First-principles data

At the PBEsol level, the band of the Si-H stretch of SiH bonded to three Si (2 modes per cell) at the reacting site before the step Si-H* + MoO2Cl2 → Si-MoO2Cl* + HCl on Si(100)-(2×1) with the dangling bond of each dimer atom saturated by H (1.2 nm² cell) (remark: not checked against measurements) shows an IR intensity per cell from the dynamic dipole normal to the surface of 28 km/mol.
According to PBEsol, the band of the Hf-Cl stretch of Cl bonded to Hf (one mode per cell) at the reacting site after the step HfCl4 → HfCl3* + Cl* on bare α-quartz SiO2(0001), closed by siloxane bridges (1.4 nm² cell) (remark: not checked against measurements; the product may have lower forms; rough, from few k-points) has an in-plane infrared intensity I$_x$ + I$_y$ per cell of 28 km/mol.
According to PBEsol, the band of the scissor of NH2 bonded to Si (6 modes per cell) at the reacting site after the step N-MoF5* + NH3 → N-MoF4(NH2)* + HF (earlier: MoF6 binds at N-H and loses F as HF; one surface proton had also moved) on (0001) face of beta-Si$_3$N$_4$ carrying 6.0 NH$_2$ sites and 6.0 NH sites per nm² (1.5 nm² cell) (remark: not checked against measurements; the product may have lower forms) has an IR intensity per cell from the dynamic dipole normal to the surface of 110 km/mol.
At the PBEsol level, the band of the bend of OH bonded to Hf (one mode per cell) at the reacting site before the step O-H* + SiMe3Cl → O-SiMe3* + HCl on HfO$_2$(-111) (monoclinic, hydroxylated, terminal OH 2.3/nm², bridging OH 2.3/nm²) (1.3 nm² cell) (remark: not checked against measurements) shows an IR intensity per cell from the dynamic dipole normal to the surface of 18 km/mol.